DFT results

With PBE0, we obtain for Sr₃Sm₂Zr₄F₂₈ in P2₁/c (remark: 4f moments left out) a magnetic moment per atom of 0.00 μB/atom.